{"formula": "Ni6GaTe2", "sg": "I4mm", "xc": "r2SCAN", "volume [Å³/atom]": 14}
{"formula": "scheelite-type strontium molybdate(VI)", "case": "(001) surface plane", "xc": "r²SCAN+rVV10", "ionization potential [eV]": 7.4}
{"formula": "Ag2BeSiS4", "sg": "I-42m", "xc": "r2SCAN", "formation energy [eV/atom]": -0.6}
{"formula": "InAl2N3", "sg": "P6_3mc", "xc": "r2SCAN", "density [g/cm³]": 4.84, "energy above competing phases [meV/atom]": 115, "cohesive energy [eV/atom]": 5.00}
{"formula": "dirubidium trimolybdate (Rb2Mo3O10)", "sg": "C2/c", "case": "V_O⁰, oxygen-rich environment", "xc": "r2SCAN", "formation energy [eV]": 3.5}
{"formula": "AgInS2", "sg": "Pna21", "case": "(100) surface", "xc": "r²SCAN+rVV10", "surface energy [J/m2]": 0.6}
{"formula": "orthorhombic CaMoO3", "case": "(100) surface plane, on: anion", "xc": "r²SCAN+U", "adsorption energy of H on an anion [eV]": -0.74}
{"formula": "Mg6Al7", "sg": "R-3m", "xc": "r2SCAN", "formation energy [eV/atom]": 0.0}
{"formula": "Y2FeAl8", "sg": "P4/mmm", "xc": "r2SCAN", "magnetic moment [μB/atom]": 0.0}
{"formula": "Li2Fe3SbO8", "sg": "P6_3mc", "xc": "r²SCAN+U", "volume [Å³/atom]": 10}
{"formula": "pyrochlore Sc2Si2O7", "sg": "Fd-3m", "case": "(110) surface", "xc": "r2SCAN", "ionization potential [eV]": 6.4}
{"formula": "HfSn2O6", "sg": "Pnnm", "xc": "G0W0 with spin-orbit coupling", "calculated band gap [eV]": 4.2}
{"formula": "CoPd2Te2", "sg": "Ibam", "xc": "r2SCAN", "remark": "the magnetic order is undecided", "magnetic moment [μB/atom]": 0.0}
{"formula": "PdZn3", "sg": "Pm-3m", "xc": "r2SCAN", "volume [Å³/atom]": 14}
{"formula": "Ca2AlO3Cl", "sg": "P4/nmm", "xc": "r2SCAN", "calculated band gap [eV]": 4.5}
{"formula": "K2PtC2", "sg": "P-3m1", "xc": "r²SCAN+rVV10", "formation energy [eV/atom]": -0.1}
{"formula": "Pt2PdSi", "sg": "Cmcm", "case": "(041) surface", "xc": "r2SCAN", "surface energy [J/m2]": 1.6}
{"formula": "CaHf(BO3)2", "sg": "R-3", "case": "(01-12) surface plane", "xc": "r2SCAN", "surface energy [J/m2]": 0.8}
{"formula": "Ta4AlC3 MAX phase", "case": "Cl_i", "xc": "r2SCAN", "binding energy of one added Cl atom [eV]": -1.77, "volume that one added Cl atom takes up [Å³]": 14.8, "change of the cell's net moment with one Cl atom added [μB]": 0.00}
{"formula": "GdBiTe3", "sg": "R-3m", "xc": "r²SCAN+rVV10", "exfoliation energy [meV/Å²]": 17.0, "exfoliation energy without the dispersion term [meV/Å²]": 3.63}
{"formula": "Cs2AuZn", "sg": "R3m", "case": "(0001) surface plane", "xc": "RPBE", "adsorption energy of H by RPBE [eV]": 0.111, "adsorption energy of CO by RPBE [eV]": -0.20, "adsorption energy of H less that of CO by RPBE [eV]": 0.31}
{"formula": "Ag3NiO6", "sg": "P2/m", "xc": "r2SCAN", "bulk modulus [GPa]": 152}
{"formula": "VCu3Si8P12", "sg": "P1", "xc": "r2SCAN", "density [g/cm³]": 3.20, "energy above competing phases [meV/atom]": 76, "cohesive energy [eV/atom]": 4.17}
{"formula": "Rb12O3Br5", "sg": "P-62m", "xc": "r²SCAN+rVV10", "volume [Å³/atom]": 36}